First-principles data

first transition state in the aqueous cleavage of the Si-O bond of Si(OH)-O at a corner of the cage Si4O6, whose other corners bear H (a cluster model of SiO2) by water (helped by H3PO4), 3 further explicit waters, etchant at 1 mol/L, associative path; at this point: Si-O forms by B3LYP-D4/C-PCM => r(Si–O_leaving) 1.669 Å, absolute value of the imaginary frequency 92 cm-1, forming Si–O bond distance 2.473 Å, angle between the incoming and leaving groups at the reaction center 80 °